DFT results

We ran MACE-MPA-0+D3(BJ) (machine-learned potential) on rhombohedral barium nickel oxide Ba3NiO4 [R-3c] (uniaxial strain ε = +1.2% along [11-20]) and found that its volume per atom is 18.9 A^3/atom. We ran optB88-vdW on LiZnH3 [R-3c] and found that its volume per atom is 9.9 A^3/atom. When arsenopyrite-type IrN2 ((010) biaxial strain, ε = -1.2%) is calculated with GGA-PBEsol, the volume per atom is 8.9 A^3/atom. We ran r²SCAN on orthorhombic zirconium niobium silicide ZrNb2Si6 [C222] and found that its volume per atom is 15.2 A^3/atom.